{"formula": "aqueous W-O scission with Cl⁻ as the etching species (WO2(OH)-OWO2OH cluster for WO3)", "case": "3 extra explicit H2O, [etchant] = 1 M, incoming ligand coordinates to the metal first", "xc": "PBE0-D3(BJ)/SMD//B3LYP-D4", "remark": "this method missed its lab check; the metal has fewer neighbors than in many solids, so may react far more easily than its film; the metal may hold too few waters; ωB97M-V's barriers on metals are below measured ones; forms with a further bridge, which can be much lower, were left out", "ΔG‡(25 °C, largest rise from reactants or any earlier minimum) [kJ mol⁻¹]": 39.2, "log₁₀(k_TST/s⁻¹) per bond (25 °C, [etchant] = 1 M)": 5.9}
{"formula": "Si-terminated MoSi2(10-11) slab (hexagonal bulk structure) with NH3 adsorbed", "xc": "rev-vdW-DF2", "ΔE_ZPE,ads [eV]": 0.12, "net charge of the adsorbed species by Bader analysis [e]": -0.01, "ΔΦ upon adsorption (1 adsorbate per 1.07 nm²) [eV]": -0.83, "largest harmonic frequency of the adsorbed species [1/cm]": 3390}
{"formula": "substitutional In at a site 3.0 Å below the Mo(100) surface", "xc": "BEEF-vdW on rescaled rev-vdW-DF2 geometries", "remark": "the same calculation in rev-vdW-DF2 missed its lab check on pure metals", "E_subst for In replacing Mo, with μ(In) = E(InH3, gas) − (3/2)E(H2, gas) and μ(Mo) = E(solid Mo) per atom [eV]": -1.00, "solute segregation energy (zero at the corresponding site 4.6 Å deep, negative where this site is more stable) [eV]": -0.43}
{"formula": "extra hydrogen atom in an interstitial position near the (001) Si/SiO2 boundary (atomistic model 2)", "case": "d = 0.1 Å into Si from interface 2, 2-fold Si coordination for q = +1, 1-fold for q = -1", "xc": "TASK", "remark": "one site in one model; shallow levels aren't counted; includes a wider rearrangement of the stack; its depth differs with its charge", "preferred charge state for a Fermi level at the Si valence-band edge [e]": 1, "equilibrium charge state at E_F = E_C in Si [e]": -1}
{"formula": "surface reaction CH2CCHC* + O* ⟶ CHCCHC* + OH* on the Ir(111) slab", "xc": "harmonic transition-state theory on RPBE//rev-vdW-DF2", "remark": "a much lower path may exist", "log₁₀(k_1/s⁻¹), forward step, per site with θ = 1 for each adsorbed reactant, T = 200 °C": -1.3, "log₁₀(k_1/s⁻¹), forward step, per site with θ = 1 for each adsorbed reactant, T = 300 °C": 1.3, "log₁₀(k_1/s⁻¹), forward step, per site with θ = 1 for each adsorbed reactant, T = 400 °C": 3.1, "log10 of the reverse rate coefficient in s⁻¹ per surface site at 300 °C, for unit coverages of the reacting species": 4.6}
{"formula": "H-covered GaN(0001) surface", "case": "reaction GeH4(g) + H* → GeH3* + H2(g) (exchange with a surface group; the molecule's H atom bonds to the surface group's H atom, and the rest of the molecule stays on the surface) at a surface Ga atom, H-covered to 0.75 monolayer, 1.05 nm² periodic surface cell", "xc": "ωB97M-V//r2SCAN+rVV10", "remark": "not checked against measurements", "adsorption energy prior to reaction, negative for binding [eV]": -0.67, "net reaction energy including product desorption, from separated reactants to separated products [eV]": -0.42, "energy of reaction from isolated reactants to adsorbed products, before any product desorbs [eV]": -0.67, "energy needed to release the adsorbed product into the gas phase [eV]": 0.26}
{"formula": "isolated In atom on H–Si(111) with one H bonded to every outermost Si atom", "xc": "DFT (PBEsol)", "remark": "the same calculation in r2SCAN+rVV10 missed its lab check on barriers; a lower site between the capping atoms may have been missed", "E_a for hopping along the fast-diffusion direction [eV]": 0.112}
{"formula": "amorphous TiO2 surface with 4.1 OH groups per nm² after bis(ethylcyclopentadienyl)ruthenium reacts with O-H* to form O-Ru(EtCp)* and release ethylcyclopentadiene", "case": "reaction Ru(EtCp)* + H2 → RuH* + EtCpH, supercell area 1.46 nm², p_gas = 10 Pa", "xc": "transition-state theory on rev-vdW-DF2//r2SCAN+rVV10", "remark": "not checked against measurements; a lower path may exist; includes a rearrangement of the surface; one patch of a glass that a learned potential made; the adsorbed molecule has a nearly broken bond; the saddle may be that of another motion; with estimated vibrations", "log10 of the surface reaction rate constant relative to the adsorbed state, k in s⁻¹, T = 250 °C": -23.8}
{"formula": "alpha-aluminium oxide", "sg": "R-3c, No. 167", "case": "chromium at the aluminum position, charge 0, spin 3/2, about C3 symmetry, nucleus: Cr with 6 O at 1.94 to 1.99 Å, part of the defect and with the most spin", "xc": "HSE06 hybrid DFT", "remark": "not checked against measurements", "nuclear quadrupole coupling e²qQ/h of ⁵³Cr [MHz]": -0.88, "quadrupolar asymmetry parameter η_Q": 0.00}
{"formula": "diamond-cubic Ge", "sg": "Fd-3m", "case": "In on Ge's site", "xc": "r2SCAN meta-GGA", "N_unpaired (q = 0)": 1, "N_unpaired (q = -1)": 0.0, "local magnetic moment on the In atom in charge state 0, within its PAW sphere [μB]": 0.04}
{"formula": "Al(C2H5)2* + RhCl(PF3)2* -> Al(C2H5)2Cl* + Rh(PF3)2* on Al/Rh-terminated RhAl (110)", "xc": "harmonic transition-state theory on optB88-vdW//rev-vdW-DF2", "remark": "the same calculation in rev-vdW-DF2 missed its lab check on barriers; only an estimate, as no saddle converged", "log₁₀(k_1/s⁻¹), forward step, per site with θ = 1 for each adsorbed reactant, T = 200 °C": 11.1, "log₁₀(k_1/s⁻¹), forward step, per site with θ = 1 for each adsorbed reactant, T = 300 °C": 11.4, "log₁₀(k_1/s⁻¹), forward step, per site with θ = 1 for each adsorbed reactant, T = 400 °C": 11.6, "log10 of the reverse rate coefficient in s⁻¹ per surface site at 300 °C, for unit coverages of the reacting species": 3.4}
{"formula": "zinc(II) oxide", "case": "sodium diffusing interstitially, path: the lowest for long-range travel within one plane, charge +1", "xc": "r2SCAN meta-GGA", "remark": "not checked against measurements", "diffusion energy barrier [eV]": 0.93}
{"formula": "low-density a-InGaZnO4 (ρ = 4.75 g/cm³)", "case": "O atom (bonded to 1 In and 2 Zn; 3.30 Å from the defect) at an O vacancy (charge 0; the missing O was bonded to 3 In and 1 Ga; nearest metals In at 1.6 Å, In at 2.2 Å, In at 2.5 Å, Ga at 2.6 Å and Zn at 3.4 Å)", "xc": "r2SCAN meta-GGA", "remark": "such values missed their lab check; a learned potential made the glass", "C_Q(¹⁷O) [MHz]": 4.95, "η_Q": 0.62}
{"formula": "Ag_4 cluster on H-terminated 4H-SiC(0001) (one H per top-layer Si atom)", "case": "best structure from the search, no reaction with the substrate", "xc": "rev-vdW-DF2", "remark": "the same calculation in r2SCAN+rVV10 missed its lab check", "energy released per atom when isolated adatoms aggregate into the cluster (positive if exothermic) [eV]": 1.11, "detachment energy of one atom to an isolated adatom [eV]": 1.81, "formation energy per atom with respect to bulk metal [eV]": 1.41, "E_b = (E_slab + n E_atom − E_cluster/slab)/n [eV]": 1.36, "E_2 + E_2 − E_N (adsorbed clusters, N the total number of atoms) [eV]": 0.96}
{"formula": "HfCl3 + rearranged O2CH⁺ + 2e⁻ channel in the electron ionization of gas-phase HfCl3(O2CH)", "xc": "r2SCAN-D4//ωB97X-D3(BJ)", "remark": "not checked against measurements", "thermochemical threshold at 0 K [eV]": 13.13}
{"formula": "a single Cu adatom on Cu(100) under 1.5% of biaxial compression", "xc": "transition-state theory on PBEsol with r2SCAN+rVV10's prefactor", "remark": "not checked against measurements", "site-to-site jump frequency per path along the easiest direction at 25 °C [s⁻¹]": 450, "site-to-site jump frequency per path along the easiest direction at 100 °C [s⁻¹]": 44000, "site-to-site jump frequency per path along the easiest direction at 250 °C [s⁻¹]": 8.1e+06, "site-to-site jump frequency per path along the easiest direction at 400 °C [s⁻¹]": 1.5e+08}